Simulation summary

Pt2 S6 Ti1 (space group P-31m) by r2SCAN+rVV10 → magnetic moment 0.00 μB/atom
H4 Lu2 N1 Sc2 (space group P-3m1) by PBE → volume 12.4 Å³/atom
AgY3SiSe4S3 (space group P63), temperature: 300 by Boltzmann equation in PET-MAD, on a structure that the potential relaxed and DFT didn't → share of the lattice thermal conductivity that is tunnelling between modes at 300 K by the Boltzmann equation in a learned potential 20 %, share of the heat-carrying phonons' scattering that is by four-phonon collisions at 300 K by the Boltzmann equation in a learned potential 8 %, free path beyond which half of the heat is carried at 300 K by the Boltzmann equation in a learned potential 14.4 nm, lattice thermal conductivity along a at 300 K by the Boltzmann equation in a learned potential 0.92 W/(m K), lattice thermal conductivity along b at 300 K by the Boltzmann equation in a learned potential 0.92 W/(m K), lattice thermal conductivity along c at 300 K by the Boltzmann equation in a learned potential 1.44 W/(m K)
C2 Ca1 (space group Immm) by PBE → spin polarisation of the current, negative for the minority spin 0.0 %, ratio of the highest to the middle plasma frequency 1.5